Simulation summary

When Ag3NbS3Se [#160] is calculated with PET-OMat-S (machine-learned potential) (remark: without LO-TO splitting), the highest zone-center phonon frequency is 380 cm-1.

When RuAu [P4/nmm] is calculated with HISS, the elastic constant C13 is 146.7 GPa, the elastic constant C33 is 262.8 GPa, the elastic constant C44 is 61.70 GPa, the Poisson's ratio (Hill average) is 0.323, the longitudinal speed of sound in a polycrystal is 4.454 km/s and the transverse speed of sound in a polycrystal is 2.276 km/s.

When 1T-niobium ditelluride is calculated with HSE06+D3(BJ), the density of states within about 0.2 eV of the Fermi level is 0.494 states/eV per atom and the mean Fermi velocity is 5.873 10⁵ m/s.

When CaCdOS [#186] is calculated with MACE-MPA-0+D3(BJ) (machine-learned potential), the formation energy is -1.9 eV/atom.

When NiAlH6 [#148] is calculated with r2SCAN, the elastic constant C33 is 114.4 GPa, the elastic constant C44 is 39.19 GPa, the Poisson's ratio (Hill average) is 0.078, the longitudinal speed of sound in a polycrystal is 5.749 km/s, the transverse speed of sound in a polycrystal is 3.889 km/s and the elastic Debye temperature is 637.4 K.

When NaMg2AlS4 [#121] (+2.4% (100) biaxial strain, out-of-plane dimension fixed) is calculated with r2SCAN, the computed smallest direct gap is 3.897 eV.

We ran r2SCAN on InGaAl2P4 [Amm2] and found that its formation energy is -0.6 eV/atom.

When ZrMo2O8 (zirconium molybdate) [#12] (strained +1.12% in shear between [100] and [010]) is calculated with rVV10, the computed band gap is 3.0 eV.